DFT results

- ordered Zn0.5Cd0.5Al2O4 (No. 216), neutral Cd antisite on the Al site, periodic cell with 28 atoms: PBE+D3(BJ) largest spin moment on one atom 0.160 μB
- ordered Hf0.5Ti0.5O2 (No. 18): DFT-PBEsol calculated smallest direct gap 2.742 eV
- zincblende AlSb: DFT-r2SCAN formation energy -0.26 eV per atom; vs lab value: formation enthalpy -50.2 kJ/mol, or -0.26 eV/atom (cubic, 298 K)
- W2MoS5Se (No. 8), sheet, 2 ML: HSEsol calculated smallest direct gap 2.044 eV
- NiSb2, (100) film, approx. thickness 10 Å, Pb instead of the outermost Sb: DFT-PBEsol density of states within about 0.2 eV of the Fermi level 0.641 states/eV per atom
- ordered Cd0.5Zn0.5Te (No. 156): PBE+D4 calculated smallest direct gap 0.751 eV
- Mo4S6TeSe (Cm), neutral Mo vacancy (site 4 of 4), 24-atom cell, from the pure elements: PBE+D3(BJ) formation energy 4.89 eV
- ordered CdS0.5Se0.5 (No. 160), neutral S antisite on the Se site, periodic cell with 28 atoms: DFT-PBEsol mean outward shift of the defect site's first shell of neighbours -0.087 Å, largest shift of a host atom 0.091 Å
- B2 FeRh (Pm-3m): MS2 magnetic moment 2.15 μB per atom; vs lab value: saturation moment per atom 1.85 μB (CsCl-type, polycrystal, 52.0 at.% Rh; high-temperature ferromagnetic phase, extrapolated to 0 K, magnetization)
- ordered TaAs0.5P0.5 (No. 7): DFT-PBE volume 16.7 Å³ per atom
- zinc-blende GaSb (F-43m), (110) surface, 17.3 Å film: DFT (LDA) electron affinity 4.12 eV; vs lab value: electron affinity 4.06 eV (single crystal, (110) face, photoelectric threshold minus gap)
- MoSiC2(11-20) surface (No. 156), slab thickness = 9.3 Å: r2SCAN+rVV10 work function 4.60 eV
- MgIn2Se4 (No. 166): DFT-r2SCAN calculated band gap 0.87 eV
- Cd3CoSeS3 (Amm2): optB88-vdW (remark: doubtful: it includes the strain energy of another functional's geometry) formation energy -0.56 eV per atom
- WMoS3Te (P3m1), Bi substituting for Te, 1 in 4: LAK calculated gap between filled and empty levels 0.000 eV
- TiNbGe4(110) surface (No. 22), slab thickness = 4.4 Å: DFT-PBEsol calculated band gap 0.00 eV
- TaNbC2 (R-3m), W substituting for Nb, 1 in 7: DFT-r2SCAN lattice constant a 3.159 Å, lattice constant c 15.47 Å, mean distance from the doped site to its 6 nearest neighbours 2.231 Å, change in volume per atom -0.549 %
- epsilon-Hf3N2(11-20) surface, slab thickness = 8.0 Å: DFT-r2SCAN work function 3.23 eV
- ordered AlP0.5Sb0.5(11-20) surface (No. 160), slab thickness = 4.1 Å: PET-MAD-S 1.6+D3(BJ) (machine-learned potential) surface energy 0.66 J/m²
- trigonal IrTe2, neutral vacancy on the Te sublattice, periodic cell with 27 atoms: PBE+D3(BJ) mean outward shift of the defect site's first shell of neighbours 0.054 Å, largest shift of a host atom 0.059 Å
- CsCl (No. 65), -3% biaxial strain in the (110) plane: DFT-HSE06 calculated widest gap near the Fermi level 6.313 eV, calculated gap between filled and empty levels 6.313 eV; vs lab value: unstrained CsCl (Pm-3m): band gap 8.1 eV
- Hf3MoW2N6 (No. 143): MACE-MPA-0 (machine-learned potential) volume 11.5 Å³ per atom
- Ge2SiC3 (Cm), neutral C vacancy (site 1 of 3), 36-atom cell, from the pure elements: DFT (LDA) (remark: doubtful: it includes the strain energy of another functional's geometry) formation energy 1.96 eV
- YMo4N5 (P4/mmm), neutral Mo vacancy, 30-atom cell, from the pure elements: DFT-PBEsol formation energy 1.85 eV
- HfZrNbN3(010) surface (No. 44), slab thickness = 6.7 Å: PET-OMat-S (machine-learned potential) surface energy 1.11 J/m²
- HInO2 (Pmn21), (110) surface, 13.6 Å film: DFT-r2SCAN electron affinity 4.61 eV
- ordered Ta0.75Nb0.25C (No. 221): DFT (LDA) density of states within about 0.4 eV of the Fermi level 0.334 states/eV per atom
- MgGeAs2 (Pna21), (010) surface, 12.6 Å film: PBE+D3(BJ) calculated band gap 1.09 eV
- MoB4 (No. 71): PET-OMat-S (machine-learned potential) shear modulus (Hill average) 221.9 GPa, Young's modulus (Hill average) 513.0 GPa
- ZrTi5O6 (No. 174): MACE-MPA-0 (machine-learned potential) formation energy -2.50 eV per atom
- NbMo(010) surface (No. 65), slab thickness = 4.5 Å: DFT (LDA) density of states within about 0.2 eV of the Fermi level 1.279 states/eV per atom
- 3C-SiC (No. 216), neutral C antisite on the Si site, periodic cell with 54 atoms: DFT-PBEsol mean outward shift of the defect site's first shell of neighbours -0.204 Å, largest shift of a host atom 0.204 Å